DFT results

OH-loss channel in gas-phase electron ionization of GeH2(OH) yielding 2 electrons and GeH2⁺ as loosely associated fragments by PBE0-D3(BJ)//ωB97X-D3(BJ) (remark: not checked against measurements) → thermochemical threshold Eth(0 K) 11.96 eV
gas-phase DEA channel SiF(OH)3 + e⁻ → SiF(OH)2⁻ + OH by CCSD(T)//ωB97X-D3(BJ) (remark: not checked against measurements) → thermochemical threshold Eth(0 K) 4.29 eV
dissociative electron attachment to gas-phase In(NH2) giving In⁻ + NH2 by CCSD(T)//ωB97X-D3(BJ) (remark: not checked against measurements; an atom's spin-orbit lowering may be too small) → thermochemical threshold Eth(0 K) 2.75 eV
the gas-phase ion-pair formation e⁻ + GaH2(NEtMe) → GaH2⁻ + NEtMe⁺ (rearranged) + e⁻ by PBE0-D3(BJ)//ωB97X-D3(BJ) (remark: not checked against measurements) → thermochemical threshold Eth(0 K) 7.41 eV
gas-phase dissociative electron attachment e⁻ + SnCl2(NEtMe) → SnCl(NEtMe) + Cl⁻ by PBE0-D3(BJ)//ωB97X-D3(BJ) (remark: not checked against measurements) → thermochemical threshold Eth(0 K) -1.20 eV
the gas-phase dissociative ionization e⁻ + GeH(NH2)3 → GeH(NH2)2 + NH2⁺ + 2 e⁻ by B2GP-PLYP-D3(BJ)//ωB97X-D3(BJ) (remark: not checked against measurements) → thermochemical threshold Eth(0 K) 14.79 eV
electron-induced loss of a singly charged fluorine cation from gas-phase FSO3H leaving neutral SO2(OH) and 2 free electrons, parent molecule: fluorosulfonic acid by PBE0-D3(BJ)//ωB97X-D3(BJ) (remark: not checked against measurements) → thermochemical threshold Eth(0 K) 21.84 eV
gas-phase DI process e⁻ + PCl2(SH) → 2e⁻ + PCl2⁺ + SH by CCSD(T)//ωB97X-D3(BJ) (remark: not checked against measurements) → thermochemical threshold Eth(0 K) 11.20 eV